Computed values

r2SCAN run on Li-Ce-Bi compound Li3CeBi2 [P-3m1], (10-10) surface plane, 12.1 Å thick film finished: electron affinity (EA) = 3.55 eV
mBEEF run on Ag-Al compound AgAl5 [P-3m1], (10-10) surface plane, 9.9 Å thick film finished: electronic density of states near the Fermi level (within about 0.2 eV) = 0.344 states/eV per atom
PBEsol run on indium gallium arsenide (In6GaAs7) [P1], Te substituting for As (site 3 of 4), 1-in-14 replacement finished: theoretical energy of the lowest unoccupied state relative to the highest occupied state = 0.000 eV
r2SCAN run on beta-MoSi2 [P6222], S substituting for Si, 1-in-18 replacement finished: length of lattice vector a = 4.593 Å, cell length c = 6.605 Å, average nearest-neighbor distance at the 10-coordinate dopant site = 2.646 Å, change in cell volume per atom = 0.854 %
LDA run on Ca-Rh-Sn compound CaRh3Sn2 [P6mm] finished: electronic density of states near the Fermi level (within about 0.4 eV) = 0.531 states/eV per atom
PBEsol run on Hf-Zr-In compound Hf2ZrIn3 [Cmmm], (010) surface plane, 13.1 Å thick film finished: specific surface energy = 1.48 J m-2
HSE06 run on Mg-In compound Mg7In [C2/m], neutral In on the Mg site (next to 12 Mg), 32-atom simulation cell finished: electronic density of states near the Fermi level (within about 0.4 eV) = 0.363 states/eV per atom
BEEF-vdW run on silver indium selenide (AgInSe2), (11-20)-cut slab, thickness: approx. 9 Å, indexing: ordered cell finished: ionization potential = 5.68 eV
PBEsol run on barium yttrium zinc germanide (BaYZn2Ge2) [P63/mmc], neutral Y vacancy, pure-element reservoirs, 36-atom supercell finished: E_f = 3.13 eV
r2SCAN+SOC run on V-Pd compound VPd12 [Im-3], Zn substituting for Pd, 1-in-24 replacement finished: electronic density of states near the Fermi level (within about 0.4 eV) = 1.056 states/eV per atom
HSE06 run on Ba2SiS4 [Ama2], Ge substituting for Si, 1-in-4 replacement finished: theoretical largest gap near E_F = 3.951 eV, theoretical energy of the lowest unoccupied state relative to the highest occupied state = 3.951 eV
HSE06 run on Sc-Ti-Ir compound ScTiIr [P31m], Hf substituting for Ti, 1-in-9 replacement finished: substitution energy E_sub = 0.10 eV
BLYP run on Ni-In compound Ni3In4 [C2/m], (001) surface plane, 14.7 Å thick film finished: electronic density of states near the Fermi level (within about 0.2 eV) = 0.562 states/eV per atom
r2SCAN run on In3GaNAs3 [Cm] finished: E_f = -0.21 eV per atom
EAM (force field) run on W-Pt compound WPt5 [R32] finished: shear modulus (VRH average) = 43.50 GPa, Young's modulus (Voigt–Reuss–Hill average) = 122.7 GPa, elastic modulus C11 = 312.2 GPa, elastic modulus C12 = 218.7 GPa, elastic modulus C13 = 167.8 GPa, elastic modulus C33 = 331.3 GPa
MACE-MPA-0 (machine-learned potential) run on copper cobalt antimonide (Cu9CoSb2) [P-3m1] finished: shear modulus (VRH average) = 25.01 GPa, Young's modulus (Voigt–Reuss–Hill average) = 69.55 GPa, highest Γ-point phonon frequency of the simulation cell = 207.9 cm-1, enthalpy of mixing ΔH_mix from the Pm-3m end members Cu3Sb and Cu3Co = 32.67 meV atom⁻¹, Hill-averaged Poisson ratio = 0.390, longitudinal wave velocity of the polycrystalline aggregate = 3.987 km s⁻¹
EAM (force field) run on Fe3Co6Ni2Pd4 [Cm] (remark: doubtful) finished: enthalpy of mixing ΔH_mix from the R3m end members FeCo2Ni2 and FeCo2Pd2 = 10.57 meV atom⁻¹
r2SCAN run on D022 TaPd3 [I4/mmm], Re substituting for Pd (site 2 of 2), 16.7% Re finished: electronic density of states near the Fermi level (within about 0.4 eV) = 0.768 states/eV per atom
HSE06 run on calcium aluminum oxide (CaAl2O4) [P21/m], (010) surface plane, 3.8 Å thick film finished: theoretical minimum vertical band gap = 5.237 eV
r2SCAN run on vanadium sulfide (V2S) [P4/nmm], 2D sheet, 2-layer finished: work function φ = 4.35 eV
GFN1-xTB (tight binding) run on ordered Ga0.6Al0.4As0.2P0.6Sb0.2 [C2] finished: volume per atom = 23.1 Å³ per atom
OFR2 run on Ta2Se [P4/nmm], Sb substituting for Ta (13-fold site), 12.5% Sb (remark: doubtful: the average over energy may be far from the value at the Fermi level itself, and can even change the other way) finished: electronic density of states near the Fermi level (within about 0.4 eV) = 0.520 states/eV per atom
r2SCAN run on LaCu2SnSb, (110) film, about 9 Å thick ({100} on the underlying tetragonal axes), with Au for the outermost Cu finished: electronic density of states near the Fermi level (within about 0.2 eV) = 0.392 states/eV per atom
SCAN+rVV10 run on Rh2In3, (0001) film, about 11 Å thick finished: electronic density of states near the Fermi level (within about 0.2 eV) = 0.516 states/eV per atom